First-principles data

When the reaction O-La(iPrCp)2* + O3 → O-La(iPrCp)(iPrCpO3)* (oxidant's insertion; following O-H* + La(iPrCp)3 → O-La(iPrCp)2* + iPrCpH; the grafted La is bonded to two O and two OH of the surface) on OH-terminated α-cristobalite SiO₂(101), 4.9 single SiOH/nm² (1.63 nm² cell) is calculated with transition-state theory on RPBE//r2SCAN+rVV10 (remark: not checked against measurements; a barrierless path may exist; a higher saddle may lie on the way; an electron probably moves on adsorption; one determinant describes ozone poorly; the reference surface relaxed to a lower form; the surface has already gained unpaired spins), the common logarithm of the rate constant in s⁻¹ for the adsorbed reactant to cross the barrier at 100 °C is -0.3, the common logarithm of the rate constant in s⁻¹ for the adsorbed reactant to cross the barrier at 200 °C is 2.3, the common logarithm of the rate constant in s⁻¹ for the adsorbed reactant to cross the barrier at 300 °C is 4.0 and the common logarithm of the rate constant in s⁻¹ for the adsorbed reactant to cross the barrier at 400 °C is 5.1. When the reaction CH2CH(CH3)2* → H* + CH2C(CH3)2(g) (β-hydride elimination; the group's β H atom goes to a surface Ge atom that is two bonds from its site) at the two atoms of one dimer (Ge-CH2CH(CH3)2 and Ge-H) on Ge/Si(001)-2×1 with its top layer made of Ge and nothing else adsorbed (2.36 nm² cell) is calculated with transition-state theory on HSE06-D3(BJ)//r2SCAN+rVV10 (remark: not checked against measurements; a state with two lone dangling bonds may have a lower, spin-polarized form; the products lie above the transition state), the log₁₀(k/s⁻¹) for barrier crossing at 400 °C is 2.8, the log₁₀(k/s⁻¹) for barrier crossing at 600 °C is 5.2, the log₁₀(k/s⁻¹) for barrier crossing at 800 °C is 6.8 and the log₁₀(k/s⁻¹) for barrier crossing at 1000 °C is 7.9. When the reaction NH2* + N2H4 → NHNH2* + NH3 (surface group's replacement) on GaN(10-10) with NH₂ on every surface Ga and H on every surface N, one per atom (0.99 nm² cell) is calculated with transition-state theory on ωB97M-V//r2SCAN+rVV10 (remark: not checked against measurements; a lower path may exist), the common logarithm of the rate constant in s⁻¹ for the adsorbed reactant to cross the barrier at 300 °C is -3.7 and the common logarithm of the rate constant in s⁻¹ for the adsorbed reactant to cross the barrier at 400 °C is -1.3. When the reaction O-TiCl3* + H2O → O-TiCl2(OH)* + HCl (co-reactant's ligand exchange; following O-H* + TiCl4 → O-TiCl3* + HCl; the grafted Ti is bonded to one O and two OH of the surface) on hydroxylated α-Al₂O₃(0001), with 15.3 bridging OH per nm² (1.37 nm² cell) is calculated with transition-state theory on rev-vdW-DF2//r2SCAN+rVV10 (remark: r2SCAN+rVV10 missed its lab check on barriers; the products lie above the transition state), the lg(k/s⁻¹) for passage over the barrier from the adsorbed state at 300 °C is 4.7 and the lg(k/s⁻¹) for passage over the barrier from the adsorbed state at 400 °C is 5.8.